Computed values

| compound | symmetry | method | remark | excess enthalpy over a mechanical mixture of Cm BiGaO₃ and Cm SbGaO₃ [meV atom⁻¹] |
|---|---|---|---|---|
| BiGa₂O₆Sb | Cm | WC | doubtful: it includes the strain energy of another functional's geometry | 7.307 |